| compound | symmetry | theory | result |
|---|---|---|---|
| C28H20Cl6FeN4 | P-1, no. 2 | r2SCAN+rVV10 | number of electrons in occupied 2p states per N atom 3.4; barycentre of the filled part of the N 2p band referenced to the valence band edge E_v -3.82 eV; number of electrons in occupied 1s states per H atom 0.7; barycentre of the filled part of the H 1s band referenced to the valence band edge E_v -6.77 eV; number of electrons in occupied 3d states per Fe atom 6.7; barycentre of the filled part of the Fe 3d band referenced to the valence band edge E_v -0.58 eV |
| As3 Sc2 Y1 | P-3m1, no. 164 | r²SCAN | number of electrons in occupied 4d states per Y atom 2.0; number of electrons in occupied 3d states per Sc atom 1.7; number of electrons in occupied 4s states per As atom 1.6; barycentre of the filled part of the As 4s band referenced to the Fermi energy -10.57 eV; number of electrons in occupied 4p states per As atom 4.0; barycentre of the filled part of the As 4p band referenced to the Fermi energy -2.50 eV |
| H2 In1 Rb1 | Cmcm, no. 63 | r²SCAN | number of electrons in occupied 4p states per Rb atom 6.0; barycentre of the filled part of the Rb 4p band referenced to the valence band edge E_v -12.23 eV; number of electrons in occupied 5s states per In atom 1.1; barycentre of the filled part of the In 5s band referenced to the valence band edge E_v -6.24 eV; number of electrons in occupied 5p states per In atom 2.3; barycentre of the filled part of the In 5p band referenced to the valence band edge E_v -2.55 eV |
| ordered Ba0.625Sr0.25Ca0.125 | Pmc2_1, no. 26 | r²SCAN | number of electrons in occupied 5p states per Ba atom 6.0; barycentre of the filled part of the Ba 5p band referenced to the Fermi energy -14.67 eV |
| Hf1 Pa3 Rb3 Se8 | R-3m, no. 166 | r2SCAN+rVV10 | number of electrons in occupied 4p states per Se atom 4.6; barycentre of the filled part of the Se 4p band referenced to the valence band edge E_v -3.71 eV |
| La2Rh3ZnP4 | P-4m2 | r²SCAN | number of electrons in occupied 3d states per Zn atom 9.9; barycentre of the filled part of the Zn 3d band referenced to the Fermi energy -8.01 eV; number of electrons in occupied 3p states per P atom 3.6; barycentre of the filled part of the P 3p band referenced to the Fermi energy -4.29 eV |
| Co4 Ge6 Mn3 | Cmm2, no. 35 | r²SCAN | number of electrons in occupied 4p states per Ge atom 2.9; barycentre of the filled part of the Ge 4p band referenced to the Fermi energy -4.20 eV |
| RbIn5Br6 | C2/m | r2SCAN+rVV10 | number of electrons in occupied 4p states per Rb atom 6.0; barycentre of the filled part of the Rb 4p band referenced to the valence band edge E_v -10.99 eV; number of electrons in occupied 5s states per In atom 1.9; barycentre of the filled part of the In 5s band referenced to the valence band edge E_v -3.03 eV; number of electrons in occupied 5p states per In atom 0.8; number of electrons in occupied 4p states per Br atom 5.4 |
| MnIn2I4 | P21/m | r2SCAN+U+rVV10 | number of electrons in occupied 3d states per Mn atom 5.2; barycentre of the filled part of the Mn 3d band referenced to the valence band edge E_v -4.24 eV; number of electrons in occupied 5s states per In atom 2.0; barycentre of the filled part of the In 5s band referenced to the valence band edge E_v -2.92 eV; number of electrons in occupied 5p states per In atom 1.0; number of electrons in occupied 5p states per I atom 5.4 |
| Br1 F6 P1 Pb1 | P1, no. 1 | r²SCAN | number of electrons in occupied 6s states per Pb atom 2.0; barycentre of the filled part of the Pb 6s band referenced to the valence band edge E_v -5.96 eV; number of electrons in occupied 6p states per Pb atom 0.8; barycentre of the filled part of the Pb 6p band referenced to the valence band edge E_v -2.49 eV; number of electrons in occupied 3p states per P atom 0.8; barycentre of the filled part of the P 3p band referenced to the valence band edge E_v -7.37 eV |
| Rh1 Sb2 Y6 | P-62m, no. 189 | r2SCAN+rVV10 | number of electrons in occupied 5p states per Sb atom 3.8; barycentre of the filled part of the Sb 5p band referenced to the Fermi energy -3.19 eV |
| C1 Cr2 Mn1 | Cmcm, no. 63 | r²SCAN | number of electrons in occupied 3d states per Cr atom 5.1; barycentre of the filled part of the Cr 3d band referenced to the Fermi energy -2.47 eV; number of electrons in occupied 3d states per Mn atom 5.6; barycentre of the filled part of the Mn 3d band referenced to the Fermi energy -2.84 eV; number of electrons in occupied 2p states per C atom 3.4; barycentre of the filled part of the C 2p band referenced to the Fermi energy -5.09 eV |
| K3Pa2PuSe6 | C2/m | r2SCAN+rVV10 | number of electrons in occupied 5f states per Pu atom 5.6; barycentre of the filled part of the Pu 5f band referenced to the valence band edge E_v -0.71 eV; number of electrons in occupied 4p states per Se atom 4.6; barycentre of the filled part of the Se 4p band referenced to the valence band edge E_v -3.66 eV |
| Al2 Ca1 O6 Si1 | P2_1/c, no. 14 | r²SCAN | number of electrons in occupied 3p states per Al atom 0.7; barycentre of the filled part of the Al 3p band referenced to the valence band edge E_v -3.68 eV; number of electrons in occupied 3p states per Si atom 0.9; barycentre of the filled part of the Si 3p band referenced to the valence band edge E_v -5.44 eV; number of electrons in occupied 2p states per O atom 5.2; barycentre of the filled part of the O 2p band referenced to the valence band edge E_v -2.85 eV |
| Cl7 Rh1 Tl3 | Cm, no. 8 | r2SCAN+rVV10 | number of electrons in occupied 6s states per Tl atom 1.8; barycentre of the filled part of the Tl 6s band referenced to the Fermi energy -3.68 eV; number of electrons in occupied 6p states per Tl atom 0.9; number of electrons in occupied 4d states per Rh atom 7.5; barycentre of the filled part of the Rh 4d band referenced to the Fermi energy -2.76 eV; number of electrons in occupied 3p states per Cl atom 5.3 |
| Hf3P2 | Pnma | r²SCAN | number of electrons in occupied 5d states per Hf atom 3.2; barycentre of the filled part of the Hf 5d band referenced to the Fermi energy -2.87 eV; number of electrons in occupied 3p states per P atom 3.7; barycentre of the filled part of the P 3p band referenced to the Fermi energy -4.45 eV |
| Pa3 Rb5 Te8 | R-3m, no. 166 | r2SCAN+rVV10 | number of electrons in occupied 4p states per Rb atom 6.0; barycentre of the filled part of the Rb 4p band referenced to the valence band edge E_v -12.20 eV; number of electrons in occupied 6d states per Pa atom 2.3; number of electrons in occupied 5f states per Pa atom 1.9; barycentre of the filled part of the Pa 5f band referenced to the valence band edge E_v -0.86 eV; number of electrons in occupied 5s states per Te atom 1.7 |
| C11H9BrCl2O2 | P-1 | r2SCAN+rVV10 | number of electrons in occupied 4p states per Br atom 5.1; barycentre of the filled part of the Br 4p band referenced to the valence band edge E_v -1.63 eV; number of electrons in occupied 3p states per Cl atom 5.1; barycentre of the filled part of the Cl 3p band referenced to the valence band edge E_v -3.08 eV |
| SrBi2HfO6 | R3 | r²SCAN | number of electrons in occupied 2p states per O atom 5.0; barycentre of the filled part of the O 2p band referenced to the valence band edge E_v -2.30 eV |
| Al2 Y2 Zn1 | Immm, no. 71 | r²SCAN | number of electrons in occupied 4d states per Y atom 2.1; barycentre of the filled part of the Y 4d band referenced to the Fermi energy -1.41 eV; number of electrons in occupied 3d states per Zn atom 9.9; barycentre of the filled part of the Zn 3d band referenced to the Fermi energy -7.33 eV; number of electrons in occupied 3p states per Al atom 2.6; barycentre of the filled part of the Al 3p band referenced to the Fermi energy -2.29 eV |
| Br6 Cs2 Rb1 Tl3 | C2/m, no. 12 | r2SCAN+rVV10 | number of electrons in occupied 6p states per Tl atom 0.8; number of electrons in occupied 4p states per Br atom 5.6; barycentre of the filled part of the Br 4p band referenced to the valence band edge E_v -1.21 eV |
| C4H12N2O8SeU | C2/m, no. 12 | r2SCAN+rVV10 | number of electrons in occupied 4p states per Se atom 2.1; barycentre of the filled part of the Se 4p band referenced to the valence band edge E_v -4.67 eV |
| Pd2HfGe | Cmcm | r²SCAN | number of electrons in occupied 4p states per Ge atom 3.0; barycentre of the filled part of the Ge 4p band referenced to the Fermi energy -4.04 eV |
| Mn1 Pt2 Zn2 | Cmmm, no. 65 | r²SCAN | number of electrons in occupied 3d states per Mn atom 5.5; barycentre of the filled part of the Mn 3d band referenced to the Fermi energy -3.44 eV; number of electrons in occupied 5d states per Pt atom 9.2; barycentre of the filled part of the Pt 5d band referenced to the Fermi energy -3.57 eV; number of electrons in occupied 3d states per Zn atom 10; barycentre of the filled part of the Zn 3d band referenced to the Fermi energy -7.79 eV |